Calculated properties

| Crystal | Space group | Method | Remark | Magnetic moment [μB per atom] |
|---|---|---|---|---|
| cubic Ta$_{2}$ReAl | No. 225 | r2SCAN | - | 0.00 |
| Rb2CdPb | Cmcm | r2SCAN | - | 0.00 |
| tetragonal CuVF$_{4}$ | No. 109 | r²SCAN+rVV10 | - | 0.33 |
| monoclinic CsLiWO$_{4}$ | No. 13 | r2SCAN | - | 0.00 |
| Li3Mg2Sn | P63/mmc | PBE | - | 0.00 |
| Ba3Au2Zn2Sb4 | P-3m1 | r²SCAN+rVV10 | - | 0.00 |
| monoclinic KB$_{3}$O$_{5}$ | No. 15 | r2SCAN | - | 0.00 |
| Eu2IBrF2 | P4/nmm | r²SCAN+rVV10 | the magnetic order is undecided | 0.00 |